When Cr3Si-type V3As is calculated with SevenNet-0 (machine-learned potential), the volume is 13 Å³ per atom.
When ScSF (space group P4/nmm) is calculated with r²SCAN (remark: doubtful), the static dielectric constant is 21.
We ran HSE on Li2ScTlS2Se2 (space group P1) (-1.5% uniaxial strain along [010]) (remark: without LO-TO splitting) and found that its highest zone-center phonon is 352 cm⁻¹.
We ran SevenNet-0 (machine-learned potential) on molybdenum gallium carbide (Mo2GaC) (space group R3m) and found that its formation energy is -0.2 eV per atom.
When Sn2GeS2Se4 (space group P3m1) is calculated with PET-OMAD-S+D3(BJ) (machine-learned potential) (remark: doubtful: it relaxed to a cell whose proportions differ from the given one's by over 8%), the lowest optical phonon at the zone centre (negative if imaginary) is 29.46 cm⁻¹.
When BiMoN3 (space group Pmc21) (on the lattice of YMoN3) is calculated with HSE, the theoretical band gap is 1.3 eV.
We ran GGA-PBEsol on copper zinc bromide (Cu2ZnBr4) (space group I-42m) (remark: without LO-TO splitting) and found that its highest zone-center phonon is 208 cm⁻¹.
When CsYCdBr6 (space group P312) is calculated with GGA-PBEsol, the static dielectric constant is 7.
When scandium yttrium aluminum nitride (Sc2YAl2N5) (space group R3m) (+1.5% biaxial strain in the (0001) plane) is calculated with PET-OMat-S+D3(BJ) (machine-learned potential), the volume is 11 Å³ per atom.
We ran GGA-PBEsol on In2Al2N3As (space group Cmm2) (at 4.5 GPa) (remark: without LO-TO splitting) and found that its highest zone-center phonon is 634 cm⁻¹.
We ran r²SCAN on silver tin gallium fluoride (AgSnGaF6) (space group P312) (-3% biaxial strain in the (11-20) plane, other dimensions held) and found that its theoretical band gap is 3.0 eV.
We ran GGA-PBEsol on lanthanum cadmium mercury silicide (LaCd2HgSi) (space group I4mm) (remark: without LO-TO splitting) and found that its highest zone-center phonon is 313 cm⁻¹.
When LaScCu2O4 (space group P-3m1) is calculated with r²SCAN (remark: without LO-TO splitting), the highest zone-center phonon is 720 cm⁻¹.
We ran SCAN on magnesium selenide (MgSe2) (space group R-3m) (+2.4% biaxial strain in the (0001) plane) and found that its theoretical band gap is 0.4 eV.
We ran r2SCAN+D4 on CsSrTlCl6 (space group P312) and found that its formation energy is -1.9 eV per atom.
We ran DFT-LDA on TaNbCuAl3 (space group R3m) (+2% uniaxial strain along [1-100]) and found that its theoretical band gap is 0.0 eV.